Calculated properties

the gas-phase dissociative ionization e⁻ + ZrHCl2 → ZrHCl + Cl⁺ + 2 e⁻ by CCSD(T)//ωB97X-D3(BJ) (remark: not checked against measurements) → reaction threshold energy from thermochemistry at 0 K 18.29 eV